Calculations on TaVPt2Se8 [P-1] with optB86b-vdW yield a magnetic moment of 0.15 Bohr magnetons per atom.
With OFR2, we obtain for NbCo3NiAg [R3m] a magnetic moment of 0.52 Bohr magnetons per atom.
Calculations on BiMnF6 [R-3] with LDA yield a magnetic moment of 0.50 Bohr magnetons per atom.
Calculations on TaNbCo4 [P6_3mc] (alternating spin-up and spin-down (11-20) planes) with WC yield a magnetic moment of 0.04 Bohr magnetons per atom.
Calculations on FeCo3 [Pmmn] (external pressure of 7.5 GPa) with BEEF-vdW yield a magnetic moment of 1.01 Bohr magnetons per atom.
Calculations on CuPt4Ni3 [I4/mmm] with BEEF-vdW yield a magnetic moment of 0.44 Bohr magnetons per atom.
With PBEsol, we obtain for FeCo4Pt6Zn [Pmm2] a magnetic moment of 1.03 Bohr magnetons per atom.
With LDA+U, we obtain for Eu2H3Cl [P-3m1] (+1.6% biaxial strain parallel to (0001)) a magnetic moment of 2.33 Bohr magnetons per atom.